First-principles data

## initially bare Si0.5Ge0.5(100), with buckled dimers (p(2×2)), after adsorbing 0.8 HCl per nm², surface unit cell of 1.23 nm²
r2SCAN+rVV10 results
remark: from a provisional projection; one random arrangement of the alloy
⟨ICOHP⟩ of H–Ge bonds, added H bound to 1 Ge: -6.06 eV
mean hydrogen–germanium bond order (ICOBI) for added hydrogen bound to 1 Ge: 0.93